Formula & Case & Theory & Remark & Reaction energy E$_{rxn}$, non-interacting separate adsorbates [eV] \\
\hline
reaction Me-amd* + O* → CH3NC(CH2)NCH3* + OH* on Ru(10-11) & Me-amd: N,N'-dimethylacetamidinate & r2SCAN+rVV10//rev-vdW-DF2 & not checked against measurements & 0.37 \\
elementary step BH$_{3}$* + I* → BH$_{2}$* + HI* on Mo(321) & - & r2SCAN+rVV10//rev-vdW-DF2 & not checked against measurements & 2.01 \\